## tetragonal Ag4OBrI (space group #107)
TPSS results
N(E) within ~0.2 eV of E_F: 0.296 states/eV per atom

## MoSnO4 (space group P213)
r2SCAN results
low-frequency dielectric constant: 16.3

## cubic diamond (C), uniaxial [111] strain of +1.2%
PBEsol results
energy relative to the unstrained structure: 2.758 meV per atom
tension-positive uniaxial stress: 14.02 GPa

## monoclinic SrInClBr2 (space group #11), -2.4% (001) biaxial strain
HSE06 results
calculated smallest direct gap: 3.659 eV

## wurtsalt ZnZrN2 (space group P3m1), +3% biaxial strain in the (0001) plane, other dimensions held
HSEsol results
calculated E_g: 3.11 eV

## orthorhombic TaW3 (space group #71), +2% (001) biaxial strain
HSE06 results
N(E) within ~0.2 eV of E_F: 0.296 states/eV per atom
⟨v_F⟩: 8.408 10⁵ m/s
energy relative to the unstrained structure: 18.01 meV per atom
half-trace of the in-plane stress tensor (compression negative): 8.858 GPa

## tetragonal Sr4PBiO (space group #107)
MACE-MPA-0+D3(BJ) (machine-learned potential) results
remark: without LO-TO splitting
top zone-centre optical mode: 302 cm-1

## orthorhombic Sr3Hf2TiPt6 (space group #65)
r2SCAN results
formation energy from the elements: -0.95 eV per atom

## tetragonal BiSbO4 (space group #88)
SG4 results
remark: doubtful: the cell is unstable against strain in DFT
second-order elastic constant C11: 177.4 GPa
second-order elastic constant C12: 166.4 GPa
second-order elastic constant C13: 76.07 GPa
second-order elastic constant C33: 161.6 GPa
second-order elastic constant C44: 18.20 GPa

## MgPb2Se3 (space group P-3m1), -1.2% biaxial strain in the (0001) plane
LDA results
energy relative to the unstrained structure: 2.137 meV per atom
half-trace of the in-plane stress tensor (compression negative): -1.163 GPa

## tetragonal LiFeF4 (space group #82)
HISS results
second-order elastic constant C44: 5.46 GPa
largest local magnetic moment (spin contribution): 4.129 μB
Poisson's ratio from the Hill-averaged bulk and shear moduli: 0.233
longitudinal acoustic velocity (polycrystalline average): 2.955 km/s
speed of sound (shear waves, polycrystal): 1.744 km/s
Θ_D (elastic): 196.5 K

## tetragonal MgInZr8Ag2 (space group #139)
r2SCAN results
frequency of the lowest Γ-point optical mode (negative values denote imaginary frequencies): 76.83 cm-1

## Co2NiGa (space group F-43m)
PBEsol results
magnetic moment: 0.74 μB per atom

## tetragonal Y2GeMoO8 (space group #82)
PBEsol results
remark: doubtful: the cell is unstable against strain in DFT
second-order elastic constant C11: 256.0 GPa
second-order elastic constant C12: 138.4 GPa
second-order elastic constant C13: 91.27 GPa
second-order elastic constant C33: 227.6 GPa
second-order elastic constant C44: 21.89 GPa

## Cs2PuCl6 (space group P-3m1)
HSE06 results
magnetic moment: 0.44 μB per atom

## tetragonal Ti5Nb3 (space group #123)
PBEsol results
formation energy from the elements: 0.06 eV per atom

## orthorhombic ScNi4Pb (space group #65)
r2SCAN results
formation energy from the elements: -0.12 eV per atom

## AlGe (space group Cmc21)
PET-OMAD-S (machine-learned potential) results
formation energy from the elements: 0.07 eV per atom

## Ni2CuGa (space group P4/mmm)
r2SCAN+SOC results
volume per atom: 11.3 Å^3/atom

## tetragonal Pd5In (space group #123)
HSE06 results
calculated E_g: 0.00 eV

## tetragonal CsRb4AgO2Te (space group #123)
MACE-MPA-0 (machine-learned potential) results
Hill shear modulus: 8.61 GPa
isotropic Young's modulus in the Voigt–Reuss–Hill (VRH) scheme: 22.36 GPa
second-order elastic constant C11: 31.94 GPa
second-order elastic constant C12: 8.51 GPa
second-order elastic constant C13: 11.15 GPa
second-order elastic constant C33: 43.39 GPa

## rhombohedral TiNb2TaC3 (space group #160)
OFR2 results
N(E) within ~0.2 eV of E_F: 0.532 states/eV per atom

## rhombohedral Hg2Zn5S4Se3 (space group #160)
HSE06 results
calculated smallest direct gap: 0.745 eV

## rhombohedral Ba2CoSn (space group #160)
r2SCAN+rVV10 results
volume per atom: 40.9 Å^3/atom